Calculated properties

- bare Si(100), with buckled dimers (p(2×2)) versus amorphous Si2N2O with 1.7 NH2, 3.4 OH and 3.4 NH per nm², initial uptake of BCl3 with no inhibitor, P_prec = 10 Pa: transition-state theory on optB88-vdW//r2SCAN+rVV10 (no better than guessing on published processes) (remark: r2SCAN+rVV10 missed its lab check on sticking probabilities; first steps on ideal surfaces, not a film's selectivity; one patch of a glass that a learned potential made; the limits are for a further step that takes 1 s or no time; the slab has a lower form; this approach missed its lab check on selectivity; uptake on bare Si may be too high) log10 relative uptake rate (bare Si vs. Si2N2O, 500 °C, lower limit) -1.6, log10 relative uptake rate (bare Si vs. Si2N2O, 600 °C, lower limit) -3.0, upper bound on log10 of the ratio of the uptake rate on bare Si to that on Si2N2O at 500 °C 0.1, upper bound on log10 of the ratio of the uptake rate on bare Si to that on Si2N2O at 600 °C 0.3